Calculated properties

Q: What does PBEsol give for Pt2CdGa [P4/mmm] (remark: doubtful)?
A: The mean Fermi velocity is 8.480 10⁵ m/s.

Task: estimate the LDA result for tetragonal GaPt2Mg [P4/mmm, #123] (remark: doubtful).
Answer: mean Fermi velocity 10.35 10⁵ m/s

Q: What does LDA give for trigonal Ag2Pd [P-3m1, #164] (remark: doubtful)?
A: The mean Fermi velocity is 8.056 10⁵ m/s.

Q: What does PBEsol give for orthorhombic Cu3Li [Pmm2, #25] (remark: doubtful)?
A: The mean Fermi velocity is 7.842 10⁵ m/s.